Calculated properties

Crystal & Case & Theory & Remark & Result \\
\hline
α-Al$_{2}$O$_{3}$(1$\bar{1}$02) after hydroxylation, with 4.1 OH/nm² in terminal and 4.1 OH/nm² in bridging positions & surface O atom (bonded to 3 Al, and to Hf of the adsorbate; 1.3 Å below the adsorbate-free surface's top heavy atom) beside the adsorbed product of the step O-H* + HfCl4 → O-HfCl3* + HCl, θ = 0.82 nm⁻² & r2SCAN ΔSCF on r2SCAN+rVV10 geometries & its lab check passed, but had no case like this; the product may have lower forms & O 1s binding energy (referenced to the vacuum level of the adsorbate-free surface, calibrated to one measured line) 535.97 eV; oxygen 1s core-electron binding energy shift (ΔCEBE) from the same level in the substrate 0.15 eV; O 1s core-level shift excluding final-state screening, relative to the same line of the substrate 0.33 eV; relaxation contribution to the O 1s chemical shift with respect to the substrate peak -0.18 eV \\
α-cristobalite SiO$_{2}$ (101) with silanol number α$_{OH}$ = 4.9 nm⁻² (single silanols) & surface O atom (bonded to Si, and to Hf of the adsorbate; 0.2 Å above the adsorbate-free surface's top heavy atom) beside the adsorbed product of the step O-Hf(MeCp)2(OMe)* + H → O-Hf(MeCp)2* + MeOH (earlier: Hf(MeCp)2Me(OMe) binds at O-H and loses Me as CH4), θ = 0.61 nm⁻² & r2SCAN ΔSCF on r2SCAN+rVV10 geometries & its lab check passed, but had no case like this; the product may have lower forms & O 1s binding energy (referenced to the vacuum level of the adsorbate-free surface, calibrated to one measured line) 536.38 eV; oxygen 1s core-electron binding energy shift (ΔCEBE) from the same level in the substrate -1.60 eV; O 1s core-level shift excluding final-state screening, relative to the same line of the substrate -0.87 eV; relaxation contribution to the O 1s chemical shift with respect to the substrate peak -0.73 eV \\
hydroxylated m-HfO$_{2}$($\bar{1}$11) slab with 2.3 singly coordinated and 2.3 bridge-bonded OH groups per nm² of surface & surface O atom (bonded to Hf, and to Si of the adsorbate; accepting an H bond from O; level with the adsorbate-free surface's top heavy atom) beside the adsorbed product of the step O-H* + Si(nPr)(OMe)3 → O-Si(nPr)(OMe)2* + MeOH, θ = 0.76 nm⁻² & PBEsol ΔSCF on r2SCAN+rVV10 geometries & its lab check passed, but had no case like this; the product may have lower forms & O 1s binding energy (referenced to the vacuum level of the adsorbate-free surface, calibrated to one measured line) 535.21 eV; oxygen 1s core-electron binding energy shift (ΔCEBE) from the same level in the substrate -0.14 eV \\